Within DFT-r2SCAN, orthorhombic Co<sub>2</sub>Ni<sub>4</sub>Si<sub>3</sub> (Pnma) (substrate: Fe(110)) is found to have a strain ε at the optimal simple lattice match with Fe(110) of 18.2 % and a smallest commensurate supercell area on Fe(110) with at most 2% strain of 35 Å².